DFT results

r²SCAN with spin–orbit coupling run on C8H12N2O4S2Zn [P21] finished: SOC-induced valence-band spin splitting = 1 meV, energy separation of the spin-split conduction bands = 0.00 meV
r²SCAN with spin–orbit coupling run on RbSbH2Br8 [P-1] finished: SOC-induced valence-band spin splitting = 0.00 meV, valence-band spin-splitting strength αv = 0.00 eV Å, energy separation of the spin-split conduction bands = 0.00 meV, CB spin-splitting coefficient α = 0.00 eV Å
r²SCAN with spin–orbit coupling run on Cs4Pd(PO4)2 [P-1] finished: SOC-induced valence-band spin splitting = 0.00 meV, valence-band spin-splitting strength αv = 0.00 eV Å, energy separation of the spin-split conduction bands = 0.00 meV, CB spin-splitting coefficient α = 0.00 eV Å
r²SCAN with spin–orbit coupling run on PbCdF6 [R-3] finished: SOC-induced valence-band spin splitting = 0.00 meV, valence-band spin-splitting strength αv = 0.00 eV Å, energy separation of the spin-split conduction bands = 0.00 meV, CB spin-splitting coefficient α = 0.00 eV Å
r²SCAN with spin–orbit coupling run on Li2Sr4Si4ON8 [P4/mnc] finished: SOC-induced valence-band spin splitting = 0.00 meV, valence-band spin-splitting strength αv = 0.00 eV Å, energy separation of the spin-split conduction bands = 0.00 meV, CB spin-splitting coefficient α = 0.00 eV Å
r²SCAN with spin–orbit coupling run on γ′-V2O5 [Pnma] finished: SOC-induced valence-band spin splitting = 0.00 meV, valence-band spin-splitting strength αv = 0.00 eV Å, energy separation of the spin-split conduction bands = 0.00 meV, CB spin-splitting coefficient α = 0.00 eV Å
r²SCAN with spin–orbit coupling run on C19H15NO2S [P-1] finished: SOC-induced valence-band spin splitting = 0.00 meV, valence-band spin-splitting strength αv = 0.00 eV Å, energy separation of the spin-split conduction bands = 0.00 meV, CB spin-splitting coefficient α = 0.00 eV Å
r²SCAN with spin–orbit coupling run on BaCu2GeSe4 [P3_121] finished: SOC-induced valence-band spin splitting = 16 meV, valence-band spin-splitting strength αv = 0.25 eV Å, energy separation of the spin-split conduction bands = 0.00 meV, CB spin-splitting coefficient α = 0.09 eV Å
r²SCAN with spin–orbit coupling run on FrTlBr2 [R-3m] finished: SOC-induced valence-band spin splitting = 0.00 meV, valence-band spin-splitting strength αv = 0.00 eV Å, energy separation of the spin-split conduction bands = 0.00 meV, CB spin-splitting coefficient α = 0.00 eV Å
r²SCAN with spin–orbit coupling run on Bi2ZnS4 [Fd-3m] finished: SOC-induced valence-band spin splitting = 0.00 meV, valence-band spin-splitting strength αv = 0.00 eV Å, energy separation of the spin-split conduction bands = 0.00 meV, CB spin-splitting coefficient α = 0.00 eV Å
r²SCAN with spin–orbit coupling run on Ag5BiSe4 [Immm] finished: SOC-induced valence-band spin splitting = 0.00 meV, valence-band spin-splitting strength αv = 0.00 eV Å, energy separation of the spin-split conduction bands = 0.00 meV, CB spin-splitting coefficient α = 0.00 eV Å
r²SCAN with spin–orbit coupling run on LiCdTeI [R3m] finished: SOC-induced valence-band spin splitting = 0.00 meV, energy separation of the spin-split conduction bands = 8 meV, CB spin-splitting coefficient α = 0.50 eV Å
r²SCAN with spin–orbit coupling run on BaSi2 [P4332] finished: SOC-induced valence-band spin splitting = 18 meV, energy separation of the spin-split conduction bands = 6 meV
r²SCAN with spin–orbit coupling run on BaGa2Te2S2 [Cccm] finished: SOC-induced valence-band spin splitting = 0.00 meV, valence-band spin-splitting strength αv = 0.00 eV Å, energy separation of the spin-split conduction bands = 0.00 meV, CB spin-splitting coefficient α = 0.00 eV Å
r²SCAN with spin–orbit coupling run on C17H15N5O2 [P1] finished: SOC-induced valence-band spin splitting = 1 meV, energy separation of the spin-split conduction bands = 0.00 meV
r²SCAN with spin–orbit coupling run on 2H-tungsten(IV) sulfide finished: SOC-induced valence-band spin splitting = 0.00 meV, valence-band spin-splitting strength αv = 0.00 eV Å, energy separation of the spin-split conduction bands = 0.00 meV, CB spin-splitting coefficient α = 0.00 eV Å
r²SCAN with spin–orbit coupling run on C27H26O5S [P1] finished: SOC-induced valence-band spin splitting = 0.00 meV, energy separation of the spin-split conduction bands = 0.00 meV
r²SCAN with spin–orbit coupling run on Ga4SiSe7 [Pc] finished: SOC-induced valence-band spin splitting = 2 meV, energy separation of the spin-split conduction bands = 0.00 meV, CB spin-splitting coefficient α = 0.16 eV Å
r²SCAN with spin–orbit coupling run on K2ThRe2N6 [C2/m] finished: SOC-induced valence-band spin splitting = 0.00 meV, valence-band spin-splitting strength αv = 0.00 eV Å, energy separation of the spin-split conduction bands = 0.00 meV, CB spin-splitting coefficient α = 0.00 eV Å
r²SCAN with spin–orbit coupling run on Sr3CaNb2O9 [P2_1/c] finished: SOC-induced valence-band spin splitting = 0.00 meV, valence-band spin-splitting strength αv = 0.00 eV Å, energy separation of the spin-split conduction bands = 0.00 meV, CB spin-splitting coefficient α = 0.00 eV Å
r²SCAN with spin–orbit coupling run on Ca2Mg2CuP3 [P6_3/mmc] finished: SOC-induced valence-band spin splitting = 0.00 meV, valence-band spin-splitting strength αv = 0.00 eV Å, energy separation of the spin-split conduction bands = 0.00 meV, CB spin-splitting coefficient α = 0.00 eV Å
r²SCAN with spin–orbit coupling run on ordered Rb2AuSb0.5P0.5 [Amm2] finished: SOC-induced valence-band spin splitting = 0.00 meV, energy separation of the spin-split conduction bands = 17 meV, CB spin-splitting coefficient α = 0.43 eV Å
r²SCAN with spin–orbit coupling run on CsBe2SbCl8 [R-3] finished: SOC-induced valence-band spin splitting = 0.00 meV, valence-band spin-splitting strength αv = 0.00 eV Å, energy separation of the spin-split conduction bands = 0.00 meV, CB spin-splitting coefficient α = 0.00 eV Å
r²SCAN with spin–orbit coupling run on Tl2CeAg2Te4 [C2/m] finished: SOC-induced valence-band spin splitting = 0.00 meV, valence-band spin-splitting strength αv = 0.00 eV Å, energy separation of the spin-split conduction bands = 0.00 meV, CB spin-splitting coefficient α = 0.00 eV Å
r²SCAN with spin–orbit coupling run on Ac3ScRh2O9 [P-3m1] finished: SOC-induced valence-band spin splitting = 0.00 meV, valence-band spin-splitting strength αv = 0.00 eV Å, energy separation of the spin-split conduction bands = 0.00 meV, CB spin-splitting coefficient α = 0.00 eV Å
r²SCAN with spin–orbit coupling run on NaPbCuO4 [Imma] finished: SOC-induced valence-band spin splitting = 0.00 meV, valence-band spin-splitting strength αv = 0.00 eV Å, energy separation of the spin-split conduction bands = 0.00 meV, CB spin-splitting coefficient α = 0.00 eV Å
r²SCAN with spin–orbit coupling run on CaThBr6 [C2/m] finished: SOC-induced valence-band spin splitting = 0.00 meV, valence-band spin-splitting strength αv = 0.00 eV Å, energy separation of the spin-split conduction bands = 0.00 meV, CB spin-splitting coefficient α = 0.00 eV Å
r²SCAN with spin–orbit coupling run on MgSc2SnO6 [R3] finished: SOC-induced valence-band spin splitting = 18 meV, energy separation of the spin-split conduction bands = 0.00 meV
r²SCAN with spin–orbit coupling run on Rb6InP3 [P1] finished: SOC-induced valence-band spin splitting = 0.00 meV, energy separation of the spin-split conduction bands = 0.00 meV
r²SCAN with spin–orbit coupling run on Lu6Si4O17 [P2/c] finished: SOC-induced valence-band spin splitting = 0.00 meV, valence-band spin-splitting strength αv = 0.00 eV Å, energy separation of the spin-split conduction bands = 0.00 meV, CB spin-splitting coefficient α = 0.00 eV Å
r²SCAN with spin–orbit coupling run on C4H17N8O4PS2 [P-1] finished: SOC-induced valence-band spin splitting = 0.00 meV, valence-band spin-splitting strength αv = 0.00 eV Å, energy separation of the spin-split conduction bands = 0.00 meV, CB spin-splitting coefficient α = 0.00 eV Å
r²SCAN with spin–orbit coupling run on Hf2Ni2GaBi [I-42d] finished: SOC-induced valence-band spin splitting = 4 meV, valence-band spin-splitting strength αv = 0.13 eV Å, energy separation of the spin-split conduction bands = 6 meV, CB spin-splitting coefficient α = 0.18 eV Å